DFT results

one Ta atom on free-standing monolayer 1H-MoS2 with a 21.8° tilt boundary of pentagons and heptagons, with Mo-Mo bonds, where it lands, in a periodic sheet of 120 atoms by HSE06+rVV10 on r2SCAN+rVV10 geometries (remark: the cell has a second, opposite boundary) => energy of the highest occupied state referenced to the atom-side vacuum level -5.69 eV, E$_{LUMO}$ − E$_{vac}$ (atom side) -4.93 eV
amorphous In-Ga-Zn oxide (In:Ga:Zn = 3:1:1), In atom (bonded to 5 O; to 6 O without the defect; 2.66 Å from the defect) (the lower in coupling of 2 such) at an O vacancy (charge +2; the missing O was bonded to 4 In; nearest metals In at 2.4 Å, Ga at 2.4 Å, In at 2.6 Å, In at 2.7 Å and In at 2.7 Å) by LAK on r2SCAN geometries (remark: such values missed their lab check, which had only other elements; a learned potential made the glass; the structure isn't a minimum in HSE06) => ¹¹⁵In quadrupolar coupling constant C_Q 146 MHz
vapor-phase elimination of atomic O from WO2H2 to give W(O)H2 by ωB97M-V//ωB97X-D3(BJ) (remark: not checked against measurements) => D_0 7.30 eV
W(110) with 3.5×10¹⁴ cm⁻² F adsorbed on the terrace, etch step *WOF2 + *F → WOF3(g) (the W is an adatom, and takes F from the terrace), 1.13 nm² slab cell by rev-vdW-DF2//r2SCAN+rVV10 (remark: not checked against measurements; a higher saddle may lie on the way) => reaction barrier 0.77 eV, reverse barrier height referenced to the adsorbed products 0.83 eV
gaseous CoCp(CO)(NH3) by ωB97M-V//PBE0-D3(BJ) (remark: a ground state's spin is unsure) => energy of the singlet state above the triplet state 9.4 kJ/mol
hydroxylated monoclinic HfO$_{2}$ ($\bar{1}$11) facet with 2.3 terminal OH and 2.3 μ-OH groups per nm², Cl atom (in Cl5Si2; bonded to Si; Cl-Si 2.17 Å) of reacted Si2Cl6 (split into Cl5Si2 (on Hf and O) and Cl (on Hf)), θ = 0.76 nm⁻² by HSE06 ΔSCF on r2SCAN+rVV10 geometries (remark: its lab check passed, but had no case like this; other products may be lower) => Cl 2p3/2 core-electron binding energy (CEBE) from the adsorbate-free substrate's vacuum level on a scale anchored to one measured line 203.31 eV
a-In–Ga–Zn–O with cation ratio In:Ga:Zn = 4:2:3, O atom (neighbours In at 2.07 Å (which has 4 O), In at 2.08 Å (5 O), In at 2.10 Å (6 O); 3.32 Å from the defect) at an O vacancy (charge +1; the missing O was bonded to 3 In; nearest metals In at 2.1 Å, In at 2.1 Å, In at 2.5 Å, Zn at 2.9 Å and In at 3.3 Å) by LAK on r2SCAN geometries (remark: a learned potential made the glass; it may ionize in a larger cell; this form is never the stable one in HSE06) => spin-up minus spin-down s-electron count in the atomic PAW sphere 0.007 electrons, p-orbital spin population in the atom's PAW sphere 0.053 electrons
SiH$_{2}$SiH$_{2}$/MoSi$_{2}$(110) (tetragonal phase, Mo/Si-terminated) by r2SCAN+rVV10//rev-vdW-DF2 (remark: the same calculation in rev-vdW-DF2 missed its lab check) => energy of formation from SiH$_{4}$(g) and H$_{2}$(g) -1.93 eV
isolated neutral Mg–Sc atom pair, lowest state identified, atoms colliding head-on, vs. initial relative kinetic energy by scalar-relativistic CCSD(T) (remark: not checked against measurements; less sure, as one determinant describes the pair poorly) => distance of closest approach at 1 eV 2.557 angstrom, distance of closest approach at 100 eV 0.910 angstrom
the aqueous equilibrium [In(H2O)6]³⁺ + C2H4NO2⁻ ⇌ [In(C2H4NO2)(H2O)4]²⁺ + 2 H2O, ligand, in any protonation state: acetohydroxamate by r2SCAN-D4/SMD//B3LYP-D4 with 12 explicit outer waters (remark: the same calculation in ωB97M-V/SMD missed its lab check; the method's mean absolute error on like measurements is 1.9 log units) => log₁₀ K$_{bind}$ (25 °C) 10.9
third intermediate in the aqueous cleavage of the Si-Sn bond of SiH3-SnH3 (a cluster model of SiGeSn) by HF2⁻, 3 further explicit waters, etchant at 1 mol/L, associative path; at this point: with the bond broken and a new group on the center by B3LYP-D4/C-PCM => Si–Sn distance to the leaving group 4.517 angstrom
amorphous InGaZnO4 of low density (4.75 g/cm³), In atom (neighbours O at 2.10, 2.10, 2.10, 2.21 and 2.35 Å; H at 2.28 Å; nearest metal Ga at 2.96 Å; 2.28 Å from the defect) at an O vacancy holding two H (charge +1; as two H on metals; the missing O was bonded to 2 In and 1 Ga; nearest metals Ga at 1.7 Å, In at 2.0 Å, In at 2.4 Å, Ga at 3.3 Å and Zn at 3.9 Å) by HSE06 on r2SCAN geometries (remark: a learned potential made the glass; the structure isn't a minimum in HSE06; this method's Ga and In couplings were 30 to 70% too small in two measured radicals; the isotropic part lacks core polarization; this form is never the stable one in HSE06) => A$_{iso}$(¹¹⁵In) -160 MHz, principal hyperfine parameter A$_{ii}$ of ¹¹⁵In (smallest in magnitude) -150 MHz, middle eigenvalue of the In-115 hyperfine matrix (ordered by magnitude) -163 MHz, ¹¹⁵In A-tensor principal value (largest by absolute value) -167 MHz
the reaction Al(Cp)* → Al* + (Cp)* on Al/Ir-terminated IrAl(110) by r2SCAN+rVV10//rev-vdW-DF2 (remark: the same calculation in rev-vdW-DF2 missed its lab check) => activation energy from the adsorbed reactant 1.33 eV, TS energy vs. gas-phase reactant -2.60 eV
gaseous SiMe3(NMe2), name: (dimethylamino)trimethylsilane (DMATMS) by binary-encounter-Bethe (BEB) theory on Hartree-Fock orbitals with an ωB97M-V threshold (remark: not checked against measurements) => electron-impact TICS at 10 eV 0.367 Å², electron-impact TICS at 12 eV 0.788 Å², electron-impact TICS at 15 eV 2.20 Å², electron-impact TICS at 20 eV 6.63 Å², electron-impact TICS at 30 eV 13.2 Å², electron-impact TICS at 50 eV 18.6 Å²
pseudomorphic W on Zn(0001) by r2SCAN+rVV10 (remark: this method missed its lab check on wetting) => energy per atom to add ML 1, referenced to strain-free bulk metal (negative if wetting) 1.87 eV, incremental formation energy per atom of layer 2 vs. unstrained bulk metal 0.81 eV, incremental formation energy per atom of layer 3 vs. unstrained bulk metal 0.87 eV, energy per unit area to cover the bare substrate with one monolayer taken from the bulk metal 5.14 J/m^2, energy released per atom on forming the first monolayer from free gas-phase atoms (positive if exothermic) 6.48 eV, E$_{buried}$ − E$_{overlayer}$ per film atom, for the first monolayer under the top substrate layer -0.55 eV
reaction AlH3(N(CH3)3)* → AlH2(N(CH3)3)* + H* on Al-terminated θ-CuAl2(001) precovered with 15.7 Al per nm², slab cell with a surface area of 1.46 nm² by harmonic transition-state theory on r2SCAN+rVV10//rev-vdW-DF2 (remark: the same calculation in rev-vdW-DF2 missed its lab check on clean surfaces' barriers; may be too fast, as any rise to the separated fragments isn't counted) => base-10 logarithm of the forward reaction rate constant in s⁻¹ at 200 °C 11.8, base-10 logarithm of the forward reaction rate constant in s⁻¹ at 300 °C 12.0, base-10 logarithm of the forward reaction rate constant in s⁻¹ at 400 °C 12.1, log10 of the reaction probability per incident gas molecule at 300 °C 0.0
acid attack by aqueous H$_{3}$O⁺ on the silicon nitride model cluster Si(OH)$_{3}$-NH$_{2}$ with hydrolysis of its Si–N bond, 2 additional explicit waters, etchant concentration 1 mol/L, associative mechanism, alternative to the lowest-energy path located by ωB97M-V/SMD//B3LYP-D4 (remark: this method missed its lab check; ωB97M-V's Si-N barriers are far below those from measured etch rates) => Gibbs energy of activation at 25 °C taken as the largest increase from the reactants or any preceding minimum 37.4 kJ/mol
otherwise hydrogen-covered 4H-SiC(11$\bar{2}$0), reaction PH3(g) → PH2* + H* (dissociative adsorption; PH2 goes to the Si atom and H to the C atom) at two bonded surface atoms (bare Si and bare C), in-plane supercell area 1.07 nm² by HSE06-D3(BJ)//r2SCAN+rVV10 (remark: not checked against measurements) => binding energy before reaction (negative if bound) -1.08 eV, reaction energy relative to the separated reactants -3.26 eV
gas-phase reaction Al(OiPr)3 → Al(OiPr)2 + OiPr by PBE0-D3(BJ) (remark: not checked against measurements) => enthalpy of bond dissociation at 298 K 459.5 kJ/mol, ΔrS(298 K, 1 bar) 213 J/(mol K)
protolytic ligand substitution of RhCl(CO)$_{2}$(g) with (CH$_{3}$)$_{3}$CNH$_{2}$(g) that produces Rh((CH$_{3}$)$_{3}$CNH)(CO)$_{2}$(g) and releases HCl(g) by collision-limit rate theory on PBE0-D3(BJ)//ωB97X-D3(BJ) (remark: the same calculation in ωB97M-V missed its lab check on rates; no saddle was found, and the real rate may be far lower; the pair may be trapped as a complex) => base-10 logarithm of an upper limit to the limiting high-pressure rate constant k$_{∞}$ in cm³ molecule⁻¹ s⁻¹ at 100 °C -20.4, base-10 logarithm of an upper limit to the limiting high-pressure rate constant k$_{∞}$ in cm³ molecule⁻¹ s⁻¹ at 200 °C -18.5, base-10 logarithm of an upper limit to the limiting high-pressure rate constant k$_{∞}$ in cm³ molecule⁻¹ s⁻¹ at 300 °C -17.2, base-10 logarithm of an upper limit to the limiting high-pressure rate constant k$_{∞}$ in cm³ molecule⁻¹ s⁻¹ at 400 °C -16.3
anatase TiO2 in I41/amd, La on Ti's site by DD-RSH-CAM => d$_{NN}$(La–O) at q = +3 2.20 angstrom, La dopant offset from the lattice site at q = +3 0.36 angstrom, d$_{NN}$(La–O) at q = +1 2.23 angstrom, La dopant offset from the lattice site at q = +1 0.01 angstrom, d$_{NN}$(La–O) at q = -1 2.21 angstrom, La dopant offset from the lattice site at q = -1 0.02 angstrom
the reaction SiH2N(C(CH3)(NCH3))(CH3)* → SiHN(C(CH3)(NCH3))(CH3)* + H* on Ni(111) by harmonic transition-state theory on rev-vdW-DF2 (remark: this method missed its lab check on barriers) => base-10 logarithm of the forward reaction rate constant in s⁻¹ at 200 °C 12.6, base-10 logarithm of the forward reaction rate constant in s⁻¹ at 300 °C 12.6, base-10 logarithm of the forward reaction rate constant in s⁻¹ at 400 °C 12.6, log10 of the reverse rate constant in s⁻¹ at 300 °C, per site at unit coverages 10.0
NbSe$_{3}$ in P2$_{1}$/m, r2SCAN-optimized geometry with lattice parameters b < a < c by LAK (remark: without dispersion, so weakly bound layers or chains may lie too far apart) => ρλ (constant λ, from direction-averaged σ) 70.8 ×10⁻¹⁶ Ω m²
a free-standing (111) film of 5 cation layers cut from polar orthorhombic (Pca21) ZrO2, polar axis c, with 1 × (O replaced by 2 Cl) on each face per 46 Å² cell by r2SCAN+rVV10 (remark: not checked against measurements; it may have no barrier to the lower form; only metastable) => ⟨d$_{M}$–O⟩ for μ_4-O at the negative polar surface 2.18 angstrom, Bader charge averaged over O atoms bound to 4 cations on the face with negative polarization charge -1.33 e
clean (0001) facet of Ru, (cyclopentadienyl)tris(dimethylamido)hafnium adsorbed on a full inhibitor layer of trimethoxy(propyl)silane (bound by Si(nPr)(OMe)3 → SiC6H15O3* + ½ H2; 1.9 per nm²), less one molecule per cell,, surface cell area 1.57 nm², p = 10 Pa by transition-state theory on optB88-vdW//r2SCAN+rVV10 (remark: not checked against measurements; with estimated vibrations) => log10(θ) at adsorption-desorption equilibrium for the intact molecule, 250 °C, reactions ignored -1.6
trivalent silicon defect bonded to three oxygen atoms near the SiO$_{2}$/Si(001) interface in model 2, 2.6 Å into the amorphous SiO2 from interface 1, total charge 0, reaction: Si• + HF → Si-F + H by HSE06 (remark: one path at one site in one model; the released atom ends up bonded, not free; may include a change elsewhere in the stack; the reactants have a lower arrangement; not checked against measurements) => energy change from the isolated neutral dangling bond and gaseous HF to the initial state 0.39 eV
the gas-phase dissociative ionization e⁻ + CHCl2I → CCl2I + H⁺ + 2 e⁻ by PBE0-D3(BJ)//ωB97X-D3(BJ) => thermochemical threshold E$_{th}$(0 K) 17.35 eV
amorphous Al$_{2}$O$_{3}$ with 7.2×10¹⁴ OH/cm², reaction Mo(MeCp)(CO)2(NO) → Mo(MeCp)(CO)(NO)* + CO (Mo(MeCp)(CO)2(NO) = dicarbonyl(methylcyclopentadienyl)(nitrosyl)molybdenum) at a full inhibitor layer of acetylacetone (enol) (bound by Hacac + OH* → C5H7O2* + H2O; 3.6 per nm²), in-plane cell area 1.11 nm² by r2SCAN+rVV10 (remark: a surface atom is drawn up, over an unknown barrier; an unconfirmed saddle; one patch of a glass that a learned potential made; the slab has a lower form) => transition-state Bader charge of the reacting O atom -1.38 e, transition-state Bader charge of the reacting Mo atom 1.64 e, transition-state Bader charge of the reacting C atom 1.02 e
reaction 2 Al3Ti(s) + Al(CH3)2Cl(g) → 1/3 AlCl3(s) + 2 TiC(s) + 20/3 Al(s) + 3 H2(g) by optB88-vdW//rev-vdW-DF2 (remark: this method missed its lab check, putting depositions too far uphill) => electronic energy of reaction -0.08 eV, Gibbs reaction energy at 200 °C, all gases at 1 bar each -1.37 eV, Gibbs reaction energy at 300 °C, all gases at 1 bar each -1.53 eV, Gibbs reaction energy at 400 °C, all gases at 1 bar each -1.69 eV
exchange reaction MoOCl$_{4}$(g) + AlH$_{3}$(g) → MoH(O)Cl$_{3}$(g) + AlH$_{2}$Cl(g) by CCSD(T)//ωB97X-D3(BJ) (remark: not checked against measurements) => heat of reaction ΔH at 298 K -115.7 kJ/mol
(100) TiO$_{2}$/ZrO$_{2}$ SL (anatase), 1 and 1 cation planes in turn, stress-free, space group P21/m, the ideal anatase cell's axes, single domain at 0 K and fixed strain by r2SCAN+rVV10 with PBEsol's Born charges and ε∞ (remark: this method missed its lab check) => cross-plane relative permittivity ε$_{r}$ between applied fields of ±1 MV/cm 21.9, polarization change ΔP$_{⊥}$ under 1 MV/cm applied normal to the layers 1.85 μC cm⁻², stored energy density U at 1 MV/cm along the stacking direction 0.93 J/cm³
gas-phase dissociation GaH3(py)⁺ → GaH3⁺ (as loosely held pieces) + pyridine, py: pyridine by ωB97M-V//ωB97X-D3(BJ) (remark: not checked against measurements) => 0 K dissociation energy 2.70 eV